Computed values

We ran r2SCAN-D4//PBE0-D3(BJ) on the gas-phase reaction SiBr3N(CH3)2 → CH3NCH2 + SiHBr3 (remark: the same calculation in ωB97M-V missed its lab check on main-group barriers) and found that its transition-state enthalpy relative to reactants at 298 K, one step is 289.5 kJ/mol.

We ran r2SCAN-D4//ωB97X-D3(BJ) on the gas-phase reaction HfCl4 + HOSiH2OSiH2OH → Hf(OSiH2OSiH2OH)Cl3 + HCl (path: direct proton transfer from the second OH; second reactant: a molecular model of a pair of neighbouring silanols; surface modeled: silica) (remark: not checked against measurements; the saddle lies below the separated products) and found that its activation enthalpy at 298 K relative to the separated reactants on the singlet surface is -66.9 kJ/mol.

When the gas-phase proton-transfer reaction SiH$_{2}$Cl$_{2}$ + H$_{2}$O$_{2}$ → SiH$_{2}$ClOOH + HCl is calculated with PW6B95-D3(BJ)//ωB97X-D3(BJ) (remark: the same calculation in ωB97M-V missed its lab check on activation energies; part of the path wasn't followed, so the barrier may be higher), the activation enthalpy at 298 K relative to the separated reactants on the singlet surface is 64.6 kJ/mol.

We ran rev-vdW-DF2//PBE0-D3(BJ) on the gas-phase reaction SiH3CH3 → CH4 + SiH2 (remark: the same calculation in ωB97M-V missed its lab check on main-group barriers) and found that its transition-state enthalpy relative to reactants at 298 K, one step is 266.6 kJ/mol.

When the gas-phase reaction WF6 + SiH3OH → W(OSiH3)F5 + HF (second reactant: a molecular model of a lone silanol, in its smallest model; surface modeled: silica) is calculated with r2SCAN-D4//ωB97X-D3(BJ) (remark: not checked against measurements), the activation enthalpy at 298 K relative to the separated reactants on the singlet surface is 46.3 kJ/mol.

When the gas-phase reaction ReO3Me + NH3 → ReO3(NH2) + CH4 is calculated with r2SCAN-D4//PBE0-D3(BJ) (remark: not checked against measurements; the barrier from the reactants' complex may be much higher), the single-step enthalpy barrier at 298 K from separated reactants is 144.0 kJ/mol.

When the gas-phase reaction SiH2(NHtBu)2 + NH3 → SiH2(NH2)(NHtBu) + tBuNH2 is calculated with PBE0-D3(BJ) (remark: not checked against measurements; the barrier from the reactants' complex may be much higher), the single-step enthalpy barrier at 298 K from separated reactants is 97.9 kJ/mol and the entropy change from separated reactants to the transition state of one step (298 K, 1 bar) is -166 J/(mol K).

When the gas-phase reaction Si(CH3)2(N(CH3)2)2 + SiCl(OSiH3)3 → SiCl(CH3)2(N(CH3)2) + Si(OSiH3)3(N(CH3)2) (second reactant: a molecular model of a chloride; surface modeled: silica) is calculated with PW6B95-D3(BJ)//ωB97X-D3(BJ) (remark: not checked against measurements; part of the path wasn't followed, so the barrier may be higher), the activation enthalpy at 298 K relative to the separated reactants on the singlet surface is 72.7 kJ/mol.

When the gas-phase reaction Si(CH3)3(N(C(CH3)(NCH3))(CH3)) → Si(CH2)(CH3)(N(C(CH3)(NCH3))(CH3)) + CH4 is calculated with RPBE//PBE0-D3(BJ) (remark: the same calculation in ωB97M-V missed its lab check on main-group barriers), the transition-state enthalpy relative to reactants at 298 K, one step is 292.0 kJ/mol.

We ran ωB97M-V//PBE0-D3(BJ) on the gas-phase reaction ZrCp2(OtBu)2 → ZrCp2(OH)(OtBu) + Me2C=CH2 (remark: not checked against measurements) and found that its H$_{TS}$ − H$_{reactants}$ at 298 K, single step is 252.0 kJ/mol, its Gibbs free energy of activation at 298 K and 1 bar (one step) is 253 kJ/mol, its Gibbs free energy of activation at 500 K and 1 bar (one step) is 253 kJ/mol and its Gibbs free energy of activation at 700 K and 1 bar (one step) is 253 kJ/mol.

When the gas-phase reaction Ge(OiPr)4 + HF → GeF(OiPr)3 + iPrOH is calculated with ωB97M-V//PBE0-D3(BJ) (remark: not checked against measurements; the barrier from the reactants' complex may be much higher), the single-step enthalpy barrier at 298 K from separated reactants is 21.0 kJ/mol, the Δ‡G (one step, 298 K, 1 bar, from separated reactants) is 63 kJ/mol, the Δ‡G (one step, 500 K, 1 bar, from separated reactants) is 92 kJ/mol and the Δ‡G (one step, 700 K, 1 bar, from separated reactants) is 121 kJ/mol.

We ran ωB97M(2)//PBE0-D3(BJ) on the gas-phase reaction SiH3(NSi2H6) + NH3 → SiH2(NH2)(NSi2H6) + H2 (NSi2H6: disilylamido) (remark: not checked against measurements; the barrier from the reactants' complex may be much higher) and found that its single-step enthalpy barrier at 298 K from separated reactants is 147.3 kJ/mol.

We ran r2SCAN-D4//ωB97X-D3(BJ) on the gas-phase addition RuOF4 + CH3OH → Ru(CH3O)(OH)F4 (remark: not checked against measurements; spin-contaminated) and found that its activation enthalpy at 298 K relative to the separated reactants on the singlet surface is 66.8 kJ/mol.

When the gas-phase reaction Hf(OMe)3(OtBu) → Hf(OH)(OMe)3 + Me2C=CH2 is calculated with ωB97M-V//PBE0-D3(BJ) (remark: not checked against measurements), the H$_{TS}$ − H$_{reactants}$ at 298 K, single step is 254.7 kJ/mol, the Gibbs free energy of activation at 298 K and 1 bar (one step) is 253 kJ/mol, the Gibbs free energy of activation at 500 K and 1 bar (one step) is 252 kJ/mol and the Gibbs free energy of activation at 700 K and 1 bar (one step) is 250 kJ/mol.

We ran PBE0-D3(BJ)//ωB97X-D3(BJ) on the gas-phase protolysis Cu(iPr-amd) + CH3OH → Cu(CH3O) + HiPr-amd (HiPr-amd: N,N'-diisopropylacetamidine, iPr-amd: N,N'-diisopropylacetamidinate) (remark: the same calculation in ωB97M-V missed its lab check on activation energies; the saddle lies below the separated products) and found that its activation enthalpy at 298 K relative to the separated reactants on the singlet surface is -99.8 kJ/mol.

When the gas-phase reaction Ta(NEt2)5 → TaH(NEt2)4 + EtN=CHMe is calculated with ωB97M-V//PBE0-D3(BJ) (remark: not checked against measurements), the H$_{TS}$ − H$_{reactants}$ at 298 K, single step is 156.3 kJ/mol, the Gibbs free energy of activation at 298 K and 1 bar (one step) is 155 kJ/mol, the Gibbs free energy of activation at 500 K and 1 bar (one step) is 155 kJ/mol and the Gibbs free energy of activation at 700 K and 1 bar (one step) is 156 kJ/mol.